monoclinic Ag2HgGeSSe3 (Cm, no. 8) / r2SCANh / computed widest gap near the Fermi level 0.726 eV / computed gap between filled and empty levels 0.726 eV
D022-TiNi3 / r²SCAN / lattice constant a 3.563 Å / lattice constant c 7.233 Å / density 8.101 g/cm³ / mean distance to the nearest neighbour 2.519 Å / shortest distance between two atoms 2.519 Å
orthorhombic Nb5SnGe2 (Fmmm, no. 69), neutral V_Ge defect (site 1 of 2), 32-atom cell / r²SCAN / mean outward shift of the defect site's first shell of neighbours -0.068 Å / largest shift of a host atom 0.137 Å
tetragonal NiAu2Zn (P4mm, no. 99) / PBEsol / density of states within about 0.2 eV of the Fermi level 0.387 states/eV per atom / mean Fermi velocity 6.484 10⁵ m/s / shear modulus (Hill average) 31.39 GPa / Young's modulus (Hill average) 88.63 GPa / elastic constant C11 206.7 GPa / elastic constant C12 151.2 GPa